glassy MgSiO3, one Ar atom, most favorable site in one cell, center to nearest glass atom 2.3 Å before insertion, shortest contact after insertion 2.86 Å for Ar–O / PBE0-D3(BJ) on r2SCAN+rVV10 geometries (remark: not checked against measurements; a learned potential made the glass; bonds of the glass change) / gas insertion energy E_ins (w.r.t. the free gas, negative for binding) 0.22 eV
amorphous InZnO_x (In/Zn = 1/2), O atom (bonded to 3 In and 1 Zn at 1.89 to 2.36 Å), melt-quench model no. 5, without defects / HSE06 on r2SCAN geometries (remark: such values missed their lab check; a learned potential made the glass) / oxygen-17 quadrupolar coupling C_Q 1.32 MHz